Cu2Al3 (P-3m1) / r2SCAN / Fermi-level density of states D(E_F) of the bulk crystal: 0.190 states/(eV atom)